Calculated properties

P63/mmc TaS2(0001) on Pn-3m Cu2O(111); r2SCAN+rVV10 with HSE06 band edges (remark: this method failed a lab check: a barrier's change between two metals on one substrate); electron barrier 1.09 eV; hole barrier 0.86 eV